Simulation summary

With PBEsol, we obtain for Mg substituting for V in a sheet of VCl3 (12.5% Mg) (remark: doubtful) a density of states within about 0.4 eV of the Fermi level of 0.713 states/eV per atom and a spin polarisation near the Fermi level of 100 %.
With r2SCAN+rVV10, we obtain for a P-for-Se substitution (next to 3 Zr) in ZrMoSe4 (P-6m2) (1 out of 16) a density of states within about 0.4 eV of the Fermi level of 0.184 states/eV per atom.
With PBE+D3(BJ), we obtain for InB3Sb4 (Pmm2) a density of states within about 0.4 eV of the Fermi level of 0.156 states/eV per atom.
With AM05, we obtain for VW2Si3Ge3 (Cm) a density of states within about 0.4 eV of the Fermi level of 0.300 states/eV per atom.
Calculations on Ta2WMoS8 (Pmm2) with PBE+D3(BJ) yield a density of states within about 0.4 eV of the Fermi level of 0.330 states/eV per atom.
Calculations on Pt4GeSi (Cmmm) with r2SCAN yield a density of states within about 0.4 eV of the Fermi level of 0.255 states/eV per atom.
With LDA, we obtain for a neutral N vacancy defect in Cu2NF (P-4m2) (supercell of 32 atoms) a density of states within about 0.4 eV of the Fermi level of 0.352 states/eV per atom.
With RPBE, we obtain for Zr4Al2SbP (Pm) a density of states within about 0.4 eV of the Fermi level of 0.396 states/eV per atom.